Within GGA-PBEsol, a random distribution of Ga on the W sublattice of W (#229) (3.0 for every 100 atomic sites of the perfect crystal) is found to have a density of 19.3 g/cm³ and a volume change from the perfect crystal with as many sites (uncertain by 0.5 points or more) of -0.2 %.
Within harmonic transition-state theory on optB88-vdW//rev-vdW-DF2, the elementary step H2O2* → OOH* + H* on EtCp-covered Mo(110) (2.3 EtCp nm⁻²) (1.75 nm² surface supercell) (remark: the same calculation in rev-vdW-DF2 missed its lab check on clean surfaces' barriers; any barrier to entering the layer is left out; only an estimate, as no saddle converged; may be too fast, as any rise to the separated fragments isn't counted) is found to have a log10 of the reaction probability per collision from the gas (300 °C, if the layer doesn't block it) of 0.0.
Within DD-PBE0 on HSE06 geometries, the zirconium–nitrogen complex (Zr_Si–N_O) in α-quartz SiO2 (charge +2, spin 1/2, about C1 symmetry, nucleus: O with 1 Si at 1.63 Å and 1 Zr at 1.91 Å, 2.76 Å from the atom with the most spin) is found to have an isotropic ¹⁷O hyperfine coupling a of -5.06 MHz, an axial ¹⁷O hyperfine coupling b (A∥ = a + 2b) of -2.75 MHz, a quadrupole coupling eQVzz/h of ¹⁷O of -3.02 MHz and a net spin on the atom (in its Voronoi cell) of 0.016 electrons.
the gas-phase protolysis NbCl5 + CH3SH → Nb(CH3S)Cl4 + HCl was studied in transition-state theory with Eckart tunneling on PBE0-D3(BJ)//ωB97X-D3(BJ) (remark: the same calculation in ωB97M-V missed its lab check on rates), where its log10 of the rate constant in cm³ molecule⁻¹ s⁻¹ (100 °C, high-pressure limit) equals -15.2, its log10 of the rate constant in cm³ molecule⁻¹ s⁻¹ (200 °C, high-pressure limit) equals -15.0, its log10 of the rate constant in cm³ molecule⁻¹ s⁻¹ (300 °C, high-pressure limit) equals -14.8 and its log10 of the rate constant in cm³ molecule⁻¹ s⁻¹ (400 °C, high-pressure limit) equals -14.6.
Within rev-vdW-DF2 with HSE06 band edges, palladium at an interstitial site (Pd_i) in ceria (CeO2) (μi = μi(pure element) for every species) (remark: a lower state may be missing; not checked against measurements) is found to have a formation energy with Fermi level in mid gap of 3.06 eV and a most stable charge with Fermi level in mid gap of 2 e.
An O atom (bonded to 1 Ga and 2 Zn; 3.29 Å from the defect) at an O vacancy with one H 3.9 Å away (charge -1; as H on metal; the missing O was bonded to 4 Zn; the metals nearest to the vacant site are Zn at 1.6 Å, Zn at 1.8 Å, Zn at 1.9 Å, Zn at 2.1 Å and Zn at 2.9 Å) in amorphous oxide of Ga and Zn in the atomic ratio 1:2 was studied in LAK on r2SCAN geometries (remark: such values missed their lab check; a learned potential made the glass; it may ionize in a larger cell; metals trap two of the electrons, and in HSE06 such forms are almost never as stable as charge +1), where its quadrupole coupling C_Q of ¹⁷O equals -5.48 MHz.
Within DD-RSH-CAM, As on Ga's site in GaAlSb2 (P-4m2) (an ordered alloy) (remark: a charge may not be stable) is found to have a highest stable charge of 2 e.
Within HSE06 hybrid DFT, ruthenium on the titanium site (Ru_Ti) in tetragonal SrTiO3 (total spin moment of 2 μB in the +2 charge state and 3 μB in the +1 charge state) (remark: depends on the cell's size; may include a distortion of the host itself; such values missed their lab check) is found to have an emission width at 0 K (electron capture at charge +2) of 0.53 eV.
Within r2SCAN meta-GGA, NbAl3 (#139) (D022 structure, shear on the (110) plane in the [1-10] direction, remaining stresses relaxed to zero) (remark: past the first instability in r2SCAN) is found to have a shortest Nb-Al distance (among the unstrained crystal's neighbours, at the highest stress) of 2.7 Å, a longest Nb-Al distance (among the unstrained crystal's neighbours, at the highest stress) of 3.05 Å, a shortest Al-Al distance (among the unstrained crystal's neighbours, at the highest stress) of 2.7 Å and a longest Al-Al distance (among the unstrained crystal's neighbours, at the highest stress) of 3.02 Å.
Be on Ga's site next to S on N's site in wurtzite GaN (P63mc) (charge 0, Cs symmetry, local vibrational mode: the highest of 5, in a phonon gap) was studied in RPBE at r2SCAN's lattice (remark: its lab check passed, but had no case like this), where its harmonic wavenumber equals 458 cm-1.
The O PKA in InGaZnO4 (layered, Ga/Zn-ordered structure, axes b < a < c, bonded to 3 In and 1 Zn, 182-atom cell at 0 K, kicked along [-0.74 1 -0.52], 51° from pointing at a bonded neighbour, on a line that passes 0.7 Å from the Ga atom 3.8 Å ahead, one trajectory after a recoil of 17.2 eV) was studied in r2SCAN molecular dynamics (remark: may be off, as a trajectory didn't conserve energy well), where its kinetic energy of the struck atom (at 28.66 fs) equals 3.23 eV, its kinetic energy of the struck atom (at 42.84 fs) equals 1.25 eV, its kinetic energy of the struck atom (at 62.71 fs) equals 0.86 eV, its kinetic energy of the struck atom (at 93.98 fs) equals 0.12 eV, its kinetic energy of the struck atom (at 140.2 fs) equals 0.24 eV and its kinetic energy of the struck atom (at 210.94 fs) equals 0.23 eV.
Within HSE06 hybrid DFT, a near-interface Si vacancy bearing 2 H atoms in the HfSiO4/Si(001) stack (3.1 Å below the upper HfSiO4/Si(001) interface (interface 1), in the Si) (remark: one site in one model; includes a wider rearrangement of the stack; the defect moves or rebonds away from this site; not checked against measurements) is found to have a binding energy (positive if bound) relative to 2 free H atoms (charge 0 before and after) of 5.03 eV, a binding energy (positive if bound) relative to 2 free H atoms (charge -1 before and after) of 5.02 eV, a binding energy (positive if bound) relative to 2 free H atoms (Fermi level at the VBM of Si) of 5.03 eV, a binding energy (positive if bound) relative to 2 free H atoms (Fermi level at mid-gap of Si) of 5.03 eV and a binding energy (positive if bound) relative to 2 free H atoms (Fermi level at the CBM of Si) of 5.03 eV.